Calculated properties

Ag2 Mg1 Se4 Sn1 (I-4), (112) surface, outermost layer 3 Se (out of 4 Se), subsurface Ag2MgSn, from the bulk band edges
functional: r2SCAN+rVV10
electron affinity: 5.38 eV

Ga1 S5 Sc1 Sr2 (Cmc21), S monovacancy (V_{S}), at (0, 0.29, 0.02), Wyckoff 4a
functional: r2SCAN with HSE06 band edges
remark: further charges may be stable
transition level above valence band (+2/+1): 2.06 eV
transition level below conduction band (+2/+1): 0.87 eV
transition level above valence band (+1/0): 2.75 eV
transition level below conduction band (+1/0): 0.18 eV

BaxCa1−xAl4 (x = 0.75) (I4/mmm), randomly substituted solid solution
functional: r2SCAN meta-GGA
volume: 23.0 Å³/atom

HfZrO4 (HZO) (Pc), Mg-Ti pair (Mg_{Hf}–Ti_{Hf}), ordered alloy
functional: HSE06 hybrid DFT
remark: the host may rearrange around Mg_Hf–Ti_Hf(+2); the host may rearrange around Mg_Hf(+1); a lower state of Mg_Hf(+1) may be missing
binding energy (positive if they attract) (Mg_Hf(+1) + Ti_Hf(+1) → Mg_Hf–Ti_Hf(+2)): 0.30 eV

La4 P2 Se1 (R-3m)
functional: r2SCAN+rVV10
volume: 30.4 Å³/atom

Ca4 S3 (R-3m)
functional: r2SCAN+rVV10
volume: 25.8 Å³/atom

PdCrTe4 (C2/m)
functional: r2SCAN+rVV10
exfoliation energy: 28.1 meV/Å²
exfoliation energy: 129 meV/atom
exfoliation energy without relaxing the layer: 37.6 meV/Å²
exfoliation energy from a better stacking: 28.9 meV/Å²
layer states at Fermi level: 0.25 per eV per atom

La11 O26 V4 (P-1), (010) surface, outermost layer O, subsurface O and O
functional: r2SCAN meta-GGA
outer atoms move out from slab middle (O): -0.49 Å

Br1 Cl1 N2 Ti2 (Pmm2)
functional: r2SCAN+rVV10
theoretical layer band gap: 0.89 eV

Al4 Cd1 S1 Sb4 (R3m), F substitutional on S (F_{S}), at the chemical potential limit most favorable to the defect
functional: r2SCAN+rVV10 with HSE06 band edges
formation energy with Fermi level at valence band top (charge +1): 1.16 eV
formation energy with Fermi level at valence band top (charge 0): 2.31 eV
formation energy with Fermi level at valence band top (charge -1): 2.74 eV
formation energy with Fermi level at valence band top (charge -2): 4.26 eV
formation energy with Fermi level at valence band top (charge -3): 6.01 eV

Fe3 O14 Si2 Sr3 Ta1 (P321)
functional: r2SCAN+U
formation energy: -2.83 eV/atom

As1 Be1 P1 Sn1 (Cc), (010) surface, outermost layer P, subsurface Be
functional: r2SCAN meta-GGA
surface energy: 0.93 J/m2

C18H15CrNO3 (P-1), H monovacancy (V_{H}), 2i Wyckoff site with reduced coordinates (0.18, 0.81, 0.85)
functional: HSE06 hybrid DFT
remark: further charges may be stable
transition level above valence band (0/-1): 3.25 eV
transition level below conduction band (0/-1): 0.73 eV

B2 K2 O6 Zr1 (R-3m), Nd substitutional on K (Nd_{K})
functional: r2SCAN with HSE06 band edges
remark: further charges may be stable
emission width at 300 K (hole capture at charge +1): 0.70 eV

Ga3 Sn1 Sr2 Zn4 (P-4m2), (001) surface, outermost layer a half-occupied layer of Zn, subsurface GaSn
functional: r2SCAN meta-GGA
work function: 4.43 eV

Cd1 Hg2 S3 (Cc), neutral Hg monovacancy (V_{Hg}), 4a site (0.0, 0.08, -0.0), Hg-rich conditions
functional: r2SCAN+rVV10
change of net moment: 0.0 μB